Formula  Symmetry  Theory  Result
Y2MgRu2  Immm, #71  r²SCAN  formation enthalpy -0.26 eV per atom
NaHg2O2Br  P6_222, #180  r²SCAN  D_calc 7.23 g/cm3; energy relative to competing phases -38 meV per atom; cohesive energy 2.41 eV per atom